Simulation summary

GaAl2C (P6_3/mmc, #194), (10-10) face, 5.3 Å thick by r²SCAN => surface energy 1.29 J/m²
La2NSeF (C2/m, #12), (110) face, 11.4 Å thick by HSE06 => surface energy 0.83 J/m²
Rh3Cu (R-3m, #166), (11-20) face, 6.7 Å thick by r²SCAN+SOC (remark: doubtful: it includes the strain energy of another functional's geometry) => surface energy 2.44 J/m²
MgC2 (P42/mnm), (100) surface, 15.7 Å film by PBEsol => surface energy 1.16 J/m²
Sr8Ca (I4/mmm), (001) surface, 8.8 Å film by BLYP => surface energy 0.41 J/m²
monoclinic HfO2, (100) face, 5.0 Å thick by LDA (remark: doubtful: it includes the strain energy of another functional's geometry) => surface energy 1.88 J/m²
Ba8AuIn2 (C2/m), (001) surface, 7.6 Å film by PET-OMAD-S (machine-learned potential) => surface energy 0.35 J/m²
LaAl3O6 (C2/c, #15), (001) face, 10.9 Å thick by HISS (remark: doubtful: it includes the strain energy of another functional's geometry) => surface energy 1.73 J/m²
HfNi2Te3 (C2/m, #12), (001) face, 21.3 Å thick by PBEsol => surface energy 0.50 J/m²
MgScGa (P-62m, #189), (10-10) face, 12.0 Å thick by PBEsol => surface energy 1.49 J/m²
InGaSb2 (I-42d), (110) surface, 13.4 Å film by r²SCAN => surface energy 0.50 J/m²
Zr2TiVC4 (R3m), (11-20) surface, 7.9 Å film by vdW-DF2 (remark: doubtful: it includes the strain energy of another functional's geometry) => surface energy 2.56 J/m²
CeTi2O6 (P-31m, #162), (11-20) face, 10.1 Å thick by MACE-MPA-0 (machine-learned potential) => surface energy 0.77 J/m²
Au (Im-3m), (311) surface, 3.4 Å film by SevenNet-0 (machine-learned potential) => surface energy 0.87 J/m²; vs experiment: Au (Fm-3m): mean surface energy = 1.41 J/m² (near melting point)
LaPdIn4 (Cmcm, #63), (110) face, 4.4 Å thick by r²SCAN => surface energy 0.89 J/m²
YLuO3 (R3c), (11-20) surface, 8.5 Å film by r²SCAN+D3(BJ) => surface energy 1.61 J/m²